RPBE predicts that ordered W₀.₅Mo₀.₅Co₃ (space group P4/mmm) has an average DOS within approximately ±0.2 eV of the Fermi level of 0.660 states/eV per atom, a spin polarization near the Fermi level of -19.68 % and a maximum spin magnetic moment on a single atom of 0.369 μB.

Tersoff (force field) predicts that Ge2Si (space group I-4m2) (-1% biaxial strain in the (110) plane) has a lowest zone-center optical phonon frequency (negative if imaginary) of 135.3 cm⁻¹.

GGA-PBEsol gives GaMnCu₂Se₄ (space group I4̄) (uniaxial strain ε = +0.5% along [001]) an average DOS within approximately ±0.2 eV of the Fermi level of 0.313 states/eV per atom, a spin polarization near the Fermi level of 99.90 %, a maximum spin magnetic moment on a single atom of 3.817 μB, a total energy per atom referenced to zero strain of 0.043 meV/atom and a uniaxial normal stress (compression negative) of 0.188 GPa.

RPBE gives TaSiC₂ (space group P6₃mc) an average DOS within approximately ±0.2 eV of the Fermi level of 0.344 states/eV per atom.

GGA-PBEsol predicts that ordered Ga₀.₅Al₀.₅N (space group Pmn2₁) ((100) biaxial strain, ε = +1.5%) has a hole conductivity effective mass (directional harmonic mean) of 0.578 m0, a total energy per atom referenced to zero strain of 5.921 meV/atom and a mean in-plane stress (negative in compression) of 5.848 GPa.

PET-OMat-S (machine-learned potential) gives ScLiS₂ (space group R3̄m) a bulk modulus of 54 GPa.

r²SCAN+rVV10 predicts that ordered SnS₁.₂₅Se₀.₇₅ (space group Cm) (remark: doubtful) has an effective mass of electrons of 0.33 m0.

PBE+D3(BJ) predicts that ReTaS₂Te₂ (space group P6̄m2) has a volume of 21 Å^3/atom.

r²SCAN+rVV10 gives Ni₂PtCo₂ (space group R3̄m) ((0001) biaxial strain, ε = +1.6%) a magnetization M of 1.1 μB per atom.

LDA gives Cd3SeTe2 (space group I-4m2) a formation energy of -0.4 eV/atom.

PBE+D3(BJ) predicts that V₂ZrSSe₅ (space group P3m1) has a magnetization M of 0.2 μB per atom.

HSE06@PBE gives Zr₂SnSrO₆ (space group Pmm2) a calculated VBM–CBM gap of 4.2 eV.